Simulation summary

According to DFT (PBEsol), a (201)-oriented CaRhBi surface (space group #62) has a work function Φ of 3.39 eV.

At the DFT (r2SCAN) level, β-HfMo2O8 (space group C2/c) shows a density of 5.83 g cm⁻³, an energy above the lowest-energy combination of other phases of -6 meV atom⁻¹ and a cohesion energy of 6.22 eV per atom.

According to r²SCAN+rVV10, Pd2Se3 (space group #59) has an enthalpy of formation of -0.31 eV per atom.

At the RPBE level, a (103)-oriented DyCu2Ga2 surface (space group #139) (slab: large) shows a RPBE ΔE_ads(*H) of -0.107 eV, a RPBE adsorption energy of CO of -0.66 eV and a DFT-RPBE adsorption energy of atomic hydrogen minus that of CO of 0.56 eV.

According to HSE06 with spin-orbit coupling where it matters, at 300 K, Th(NO3)2(OH)2·2H2O (space group C2/c) has an n-type DOS effective mass md* at the HSE06 level of 4.13 mₑ.

According to r²SCAN+rVV10, a (10-11)-oriented CuPt-ordered InGaP2 surface (remark: may be polar) has a surface energy of 1.07 J m-2.

According to the study of a molecule's splitting in DFT (r²SCAN, on a path from the gas that only a learned potential relaxed), a (31-1)-oriented Zr2Nb2C3 surface (space group #12) (remark: on (31−1)) has a r2SCAN activation energy for H2O dissociation from the gas phase of 0.00 eV.

According to DFT (r2SCAN), a (100)-oriented RbAg3Cu4Al8Te16 surface (space group #82) has a surface energy of 0.39 J m-2.

According to the study of doping limits (r²SCAN, against HSE06's band edges), Ca2ZnN2 (space group #139) has a p-type Fermi-level pinning energy above the valence-band maximum of 0.42 eV, an n-type doping limit below the conduction band minimum of -0.85 eV and a larger of the n-type and p-type doping limits of 0.42 eV.

At the DFT (r2SCAN) level, Zr5N4 (space group #12) shows a density of 7.02 g cm⁻³, an energy above the lowest-energy combination of other phases of 16 meV atom⁻¹, a cohesion energy of 7.03 eV per atom and a total DOS at the Fermi energy of 0.45 per eV per atom.

According to the study of doping limits (r²SCAN, against HSE06's band edges), Mg4Sb2O9 (space group #165) has an n-type doping limit below the conduction band minimum of 0.13 eV and a p-type Fermi-level pinning energy above the valence-band maximum of 1.73 eV.

According to the study of doping limits (r²SCAN, against HSE06's band edges), Cu2B2Te3Se (space group #5) has an n-type doping limit below the conduction band minimum of 1.62 eV and a p-type Fermi-level pinning energy above the valence-band maximum of -1.10 eV.

According to hybrid DFT (HSE06), AuPS (space group #62) has a calculated energy gap of 0.66 eV.

At the DFT (r2SCAN) level, Sc2RuRh (space group #225) shows a net magnetization of 0.00 μ_B/atom.

According to r²SCAN+rVV10, a (110)-oriented USbAs surface (space group #129) has a work function Φ of 4.32 eV.

According to DFT (r2SCAN), Lu7Y8InO16(O2)8 (space group #8) has a density of 7.11 g cm⁻³, an energy above the lowest-energy combination of other phases of 28 meV atom⁻¹ and a cohesion energy of 6.36 eV per atom.

Experiment gives HgWO4 (C2/c) a density of 9.212 g/cm³ (monoclinic). According to hybrid DFT (HSE06), mercuric tungstate (space group #15) has a calculated direct band gap of 4.22 eV, a density of 8.86 g cm⁻³ and an energy above the lowest-energy combination of other phases of 9 meV atom⁻¹.

According to r²SCAN+rVV10, Au7Zn (space group C2/m) has a volume of 16.8 Å³/atom.

At the evGW0 from r²SCAN level, Zn2SiSe4 (space group #82) shows an Eg^dir (evGW₀) of 3.32 eV.

According to DFT (r2SCAN), a (11-22)-oriented Lu2CoAl3 surface (space group #194) has a surface energy of 1.56 J m-2.

At the DFT (r2SCAN) level, the N interstitial (N_i) in Zr6As2O (space group #12) shows an interstitial nitrogen binding energy of 4.15 eV, a ΔV on adding one N atom of 0.3 Å^3 and a M_tot(host cell + one N atom) − M_tot(host cell) of 0.00 Bohr magnetons.

At the r²SCANh level, Bi3ScO6 (space group #148) (spin polarisation off) shows a calculated energy gap of 3.49 eV.

According to DFT (r2SCAN), ZrNiGe2 (space group #55) has a density of 7.88 g cm⁻³, an energy above the lowest-energy combination of other phases of 57 meV atom⁻¹, a cohesion energy of 5.11 eV per atom and a total DOS at the Fermi energy of 0.47 per eV per atom.

According to DFT (r2SCAN), La4TeS3 (space group #166) has an incompressibility of 75 GPa.